* bare Ru(0001) surface, C atom (in C4H4S; bonded to H and 2 C, and to Ru of the surface; one of 2 alike) of reacted thiophene (rearranged), surface coverage 0.99 nm⁻²: r2SCAN ΔSCF on r2SCAN+rVV10 geometries (remark: not checked against measurements; other products may be lower) core-level C 1s binding-energy shift (relative to C bonded to H and 2 C in gaseous thiophene, after adding the adsorbate-free surface's work function) -1.28 eV, initial-state part of the C 1s shift (relative to C bonded to H and 2 C in gaseous thiophene, after adding the adsorbate-free surface's work function) 1.75 eV, final-state (screening) part of the C 1s shift (relative to C bonded to H and 2 C in gaseous thiophene, after adding the adsorbate-free surface's work function) -3.03 eV
* SiO$_{2}$/4H-SiC (polar faces), C atom (bonded to 4 Si at 1.79 to 1.86 Å; 2.7 Å from the defect's centre; 1.6 Å into the 4H-SiC from the interface at the Si face (0001) of 4H-SiC) at interstitial H (charge 0; spin moment 1 μB; 0.6 Å into the amorphous SiO2 from the interface at the Si face (0001) of 4H-SiC) in a stack: PBEsol ΔSCF on HSE06 geometries (remark: atoms' shifts narrowly missed their lab check; one small model of the interface; the mean of any spin-split line) C 1s BE shift vs. the same atom without the defect 0.61 eV